With r2SCAN, we obtain for ZnS in the cubic F-43m structure with 3.12% of the S atoms replaced by Br (8.0×10²⁰ cm⁻³) (periodic array of neutral dopants, at the undoped r2SCAN lattice) (remark: the same calculation in HSE06 missed its lab check) a change from spin-orbit coupling in the optical effective mass (undoped host with as many electrons in rigid bands) of 0.0 %.

Calculations on one impact of a neutral 25 eV Ar atom on fluorinated monoclinic HfO2(-111), with 18.3 F per nm², after adding 3.1 HF per nm² (incident along the normal, on a line that passes 1.60 Å from F 2.5 Å below the top and 0.76 Å from F 3.6 Å below the top, slab at 0 K) with r2SCAN molecular dynamics (remark: not checked against measurements; one trajectory, not a mean) yield an exit angle of the reflected Ar (from the normal) of 21 degrees and a scattering angle of the reflected Ar (from its incident direction) of 159 degrees.

Calculations on cyclo[CCHCHCHCH]* -> CHCHCHCCH* on Co/Si-terminated CoSi₂(110) with RPBE//rev-vdW-DF2 (remark: not checked against measurements) yield a reaction energy (each species adsorbed separately) of -0.25 eV.

Calculations on an O atom (bonded to 1 In and 2 Ga; 2.79 Å from the defect) at two interstitial H from a split H2 (charge 0; as one H on metal and a hydroxyl; the metals nearest to either H are In at 1.9 Å, Zn at 2.4 Å, Zn at 2.4 Å, Zn at 2.5 Å and Zn at 2.5 Å) in amorphous phase of In-Ga-Zn-O with 2:1:2 cation stoichiometry with r2SCAN (remark: such values missed their lab check; a learned potential made the glass; the sign means little, as η is near 1) yield a quadrupole coupling C_Q of ¹⁷O of 4.95 MHz and a field-gradient asymmetry η of 0.97.